- Sr6GeO8 (Fm-3m): r2SCAN + spin-orbit coupling spin-orbit-induced spin splitting in the valence band 0.00 meV, linear spin-splitting coefficient for holes 0.00 eV Å, conduction-band spin splitting Δc 0.00 meV, linear spin-splitting coefficient of the conduction band 0.00 eV Å
- trigonal PbNaFrF6 (P312, no. 149): r2SCAN + spin-orbit coupling spin-orbit-induced spin splitting in the valence band 29 meV, conduction-band spin splitting Δc 0.00 meV
- orthorhombic NaKP3 (Fmmm, no. 69): r2SCAN + spin-orbit coupling spin-orbit-induced spin splitting in the valence band 0.00 meV, linear spin-splitting coefficient for holes 0.00 eV Å, conduction-band spin splitting Δc 0.00 meV, linear spin-splitting coefficient of the conduction band 0.00 eV Å
- rhombohedral Sc3NaRb2F12 (R-3m, no. 166): r2SCAN + spin-orbit coupling spin-orbit-induced spin splitting in the valence band 0.00 meV, linear spin-splitting coefficient for holes 0.00 eV Å, conduction-band spin splitting Δc 0.00 meV, linear spin-splitting coefficient of the conduction band 0.00 eV Å